{"compound": "Li2IrGa", "space_group": "F-43m", "system": "r2SCAN structure", "method": "r²SCAN with spin–orbit coupling", "ballistic conductance per area (across the (001) plane) [×10¹⁵ S/m²]": 0.725, "ballistic conductance per area (across the (110) plane) [×10¹⁵ S/m²]": 0.704, "ballistic conductance per area (across the (111) plane) [×10¹⁵ S/m²]": 0.696}
{"compound": "LuPd2Ge", "space_group": "No. 62", "system": "r2SCAN-relaxed structure, c < b < a", "method": "PBEsol", "ballistic conductance per area (across the (001) plane) [×10¹⁵ S/m²]": 0.199, "ballistic conductance per area (across the (100) plane) [×10¹⁵ S/m²]": 0.200, "ballistic conductance per area (across the (010) plane) [×10¹⁵ S/m²]": 0.314, "ballistic conductance per area (across the (110) plane) [×10¹⁵ S/m²]": 0.255, "ballistic conductance per area (across the (101) plane) [×10¹⁵ S/m²]": 0.206, "ballistic conductance per area (across the (011) plane) [×10¹⁵ S/m²]": 0.237}
{"compound": "LiSr2Ge3", "space_group": "No. 70", "system": "crystal structure from r²SCAN, cell edges a, b, c in order of increasing length", "method": "LAK", "remark": "its Fermi surface is small, so slight doping could change this greatly", "ballistic conductance per area (across the (001) plane) [×10¹⁵ S/m²]": 0.0327, "ballistic conductance per area (across the (100) plane) [×10¹⁵ S/m²]": 0.0358, "ballistic conductance per area (across the (010) plane) [×10¹⁵ S/m²]": 0.0554, "ballistic conductance per area (across the (110) plane) [×10¹⁵ S/m²]": 0.0435, "ballistic conductance per area (across the (101) plane) [×10¹⁵ S/m²]": 0.0357, "ballistic conductance per area (across the (011) plane) [×10¹⁵ S/m²]": 0.0484}
{"compound": "Heusler Ni2NbGa", "space_group": "No. 225", "system": "r2SCAN-optimized geometry", "method": "HSE06", "remark": "the lattice has imaginary phonons at 295 K in one or more functionals", "ballistic conductance per area (across the (001) plane) [×10¹⁵ S/m²]": 0.523, "ballistic conductance per area (across the (110) plane) [×10¹⁵ S/m²]": 0.548, "ballistic conductance per area (across the (111) plane) [×10¹⁵ S/m²]": 0.569}
{"compound": "IrPdB", "space_group": "No. 43", "system": "structure optimized with r2SCAN, axes chosen so that b > a > c", "method": "r²SCAN with spin–orbit coupling", "ballistic conductance per area (across the (001) plane) [×10¹⁵ S/m²]": 0.457, "ballistic conductance per area (across the (100) plane) [×10¹⁵ S/m²]": 0.443, "ballistic conductance per area (across the (010) plane) [×10¹⁵ S/m²]": 0.302, "ballistic conductance per area (across the (110) plane) [×10¹⁵ S/m²]": 0.403, "ballistic conductance per area (across the (101) plane) [×10¹⁵ S/m²]": 0.448, "ballistic conductance per area (across the (011) plane) [×10¹⁵ S/m²]": 0.423}
{"compound": "NbRhSi", "space_group": "No. 62", "system": "r2SCAN-optimized geometry with lattice parameters b < a < c", "method": "r²SCAN with spin–orbit coupling", "ballistic conductance per area (across the (001) plane) [×10¹⁵ S/m²]": 0.133, "ballistic conductance per area (across the (100) plane) [×10¹⁵ S/m²]": 0.139, "ballistic conductance per area (across the (010) plane) [×10¹⁵ S/m²]": 0.163, "ballistic conductance per area (across the (110) plane) [×10¹⁵ S/m²]": 0.154, "ballistic conductance per area (across the (101) plane) [×10¹⁵ S/m²]": 0.135, "ballistic conductance per area (across the (011) plane) [×10¹⁵ S/m²]": 0.160}
{"compound": "NaAuIn2", "space_group": "No. 63", "system": "r²SCAN geometry, a < c < b setting", "method": "r2SCAN", "ballistic conductance per area (across the (111) plane) [×10¹⁵ S/m²]": 0.435}
{"compound": "NiAs-type CuSn", "space_group": "P63/mmc", "method": "PBEsol", "remark": "not checked against measurements", "ballistic conductance per area (across the (0001) plane) [×10¹⁵ S/m²]": 0.822, "ballistic conductance per area (across the (10-10) plane) [×10¹⁵ S/m²]": 0.863, "ballistic conductance per area (across the (11-20) plane) [×10¹⁵ S/m²]": 0.866, "ballistic conductance per area (across the (10-11) plane) [×10¹⁵ S/m²]": 0.834, "ballistic conductance per area (mean over all planes) [×10¹⁵ S/m²]": 0.834}